DFT results

bare GaAs(110), C atom (bonded to 3 C) of intact adsorbed Pt(MeCp)Me3, coverage 0.74 per nm²; HSE06 ΔSCF on r2SCAN+rVV10 geometries (remark: its lab check passed, but had no case like this; partly dissociated, with a bond stretched by over 18%); C 1s BE (vs. E$_{vac}$ of the adsorbate-free surface, one-point calibration to experiment): 289.34 eV
hydroxylated monoclinic HfO2(-111), with 2.3 terminal OH, 2.3 bridging OH and 2.3 H2O per nm², C atom (in C6H18N3Zr; bonded to 3 H and N; one of 6 alike) of the adsorbed product of the step O-H* + Zr(NMe2)4 → O-Zr(NMe2)3* + HNMe2, coverage 0.76 per nm²; HSE06 ΔSCF on r2SCAN+rVV10 geometries (remark: its lab check passed, but had no case like this; the product may have lower forms); C 1s BE (vs. E$_{vac}$ of the adsorbate-free surface, one-point calibration to experiment): 290.48 eV
hydroxylated ($\bar{1}$11) face of monoclinic-phase ZrO$_2$ bearing 4.5 bridging OH groups per square nanometer, C atom (bonded to 3 H and C; one of 2 alike) of intact adsorbed AlMe2(OiPr), surface coverage 0.75 nm⁻²; HSE06 ΔSCF on r2SCAN+rVV10 geometries (remark: its lab check passed, but had no case like this; a bond of the surface opens); C 1s BE (vs. E$_{vac}$ of the adsorbate-free surface, one-point calibration to experiment): 289.30 eV
bare (10$\bar{1}$0) face of GaN, C atom (bonded to 3 H and Si; one of 3 alike) of intact adsorbed SiMe3(NMe2), surface coverage 1.01 nm⁻²; HSE06 ΔSCF on r2SCAN+rVV10 geometries (remark: its lab check passed, but had no case like this; at best metastable, as a reacted form is lower); C 1s BE (vs. E$_{vac}$ of the adsorbate-free surface, one-point calibration to experiment): 289.36 eV